Within DFT (r2SCAN), orthorhombic TaVCo6 in Cmmm, #65 (remark: doubtful) is found to have a minimum optical phonon frequency ω_min at the Γ point (imaginary modes negative) of 91.87 1/cm.
Within DFT (PBEsol), cubic TiRuRhMg in F-43m, #216 is found to have a Debye temperature derived from elastic moduli of 434.3 K.
Within DFT (r2SCAN), orthorhombic magnesium orthostannate (Mg2SnO4) in Imma, #74 is found to have a calculated direct band gap of 2.251 eV.
Within DFT (r2SCAN), InGaAlAs3 in Cc (remark: without LO-TO splitting) is found to have a highest-frequency Γ mode without LO–TO splitting of 355 1/cm.
Within DFT (r2SCAN), orthorhombic ordered Sn0.25Si0.75O2 in Pmmm, #47 is found to have a V/N of 9 Å³/atom.
Within MACE-MPA-0 (machine-learned potential), orthorhombic CdZn2SeTe2 in Imm2, #44 is found to have a maximum phonon frequency at Γ (simulation cell) of 185.4 1/cm.
Within DFT (r2SCAN), monoclinic ordered Cs1.5Rb0.5CuP in Pm, #6 is found to have a minimum optical phonon frequency ω_min at the Γ point (imaginary modes negative) of 35.15 1/cm.
CuNb2Sb3 in P-4m2 was studied in DFT-LDA, where its density of states within about 0.2 eV of the Fermi energy equals 0.550 states/eV per atom.
hexagonal NaCdP in P6_3/mmc, #194 was studied in DFT (PBEsol), where its minimum optical phonon frequency ω_min at the Γ point (imaginary modes negative) equals -49.40 1/cm.
Mg2Zn4SeS4Te in P3 was studied in DFT (PBEsol), where its V/N equals 22 Å³/atom.
trigonal RaMgPH in P3m1, #156 (biaxially strained by +0.5% in the (0001) plane) was studied in r2SCAN+D3(BJ), where its V/N equals 23 Å³/atom.
Within DFT (r2SCAN), orthorhombic C2A (Ca2Al2O5) in Fmmm, #69 is found to have an E_f of -3.3 eV/atom. When Ca2Al2O5 (phase not stated) is measured, the formation enthalpy is -704 kcal/mol (298 K).
Within HSE06+BSE, rhombohedral MgGa2HfO6 in R3, #146 is found to have a n at 589 nm including e–h interaction of 2.069.
cubic ScLaAgCu in F-43m, #216 was studied in WC (remark: doubtful), where its mean Fermi speed equals 2.867 10⁵ m/s.
Within PET-OMAD-S (machine-learned potential), ZrAgInSn in Pmmm is found to have a K0 of 91 GPa.
tetragonal Ca2LaNi in P4mm, #99 was studied in DFT (PBEsol), where its intrinsic resistivity at 300 K equals 50 μΩ cm.
orthorhombic In6P5Sb in C222, #21 was studied in DFT (PBEsol) (remark: without LO-TO splitting), where its highest-frequency Γ mode without LO–TO splitting equals 320 1/cm.
Within DFT (PBEsol), rhombohedral PbZn4S2Se3 in R3m, #160 (at the lattice parameters of HgZn4S2Se3) (remark: without LO-TO splitting) is found to have a highest-frequency Γ mode without LO–TO splitting of 363 1/cm.
Within hybrid DFT (HSE06), hexagonal Ba2SrZr3O9 in P6_3/mmc, #194 is found to have a V/N of 15 Å³/atom.
Within MACE-MPA-0 (machine-learned potential), cubic ZrZn in Pm-3m, #221 is found to have an E_f of -0.3 eV/atom.
hexagonal AgAuAl2O4 in P-6m2, #187 was studied in DFT-LDA, where its harmonic mean of the directional hole effective masses equals 0.460 m_e.
orthorhombic Hf3Ti2In in Cmmm, #65 (external pressure of 3 GPa) was studied in DFT (r2SCAN), where its minimum optical phonon frequency ω_min at the Γ point (imaginary modes negative) equals 101.9 1/cm.
TiNb in Fd-3m was studied in DFT (PBEsol), where its calculated energy band gap equals 0.0 eV.
V2HfWS8 in Pmm2 (on the lattice of V2TiWS8) was studied in rVV10 (remark: without LO-TO splitting), where its highest-frequency Γ mode without LO–TO splitting equals 394 1/cm.
tetragonal MoNbCu3Al3 in P4mm, #99 was studied in hybrid DFT (HSE06), where its V/N equals 14 Å³/atom.
A15 triniobium germanide (-1.5% [110] uniaxial strain) was studied in r2SCAN+SOC (remark: doubtful), where its total energy per atom referenced to zero strain equals -0.322 meV/atom.
orthorhombic Au6LiAg in Cmmm, #65 was studied in MACE-MPA-0 (machine-learned potential) (remark: without LO-TO splitting), where its highest-frequency Γ mode without LO–TO splitting equals 245 1/cm.
tetragonal Ru3Al5 in I4mm, #107 was studied in rVV10, where its density of states within about 0.2 eV of the Fermi energy equals 0.350 states/eV per atom.
monoclinic LuScCF2 in C2/m, #12 was studied in rev-vdW-DF2 (remark: doubtful), where its harmonic mean of the directional hole effective masses equals 0.844 m_e.
Within DFT (PBEsol), trigonal SrMn2Cl6 in P-31m, #162 (remark: without LO-TO splitting) is found to have a highest-frequency Γ mode without LO–TO splitting of 254 1/cm.
Rb4PbP2 in R-3m was studied in DFT-LDA, where its K0 equals 16 GPa.
Cu2HfP2 in P-3m1 (at 8 GPa) was studied in DFT (r2SCAN), where its ΔV/V equals -4.962 %.